trigonal ordered Ga0.5Al0.5N [P3m1, #156], ordered, space group P3m1, 25% unlike pairs by PET-OMAD-S (machine-learned potential) → ΔEf -1.0 eV per atom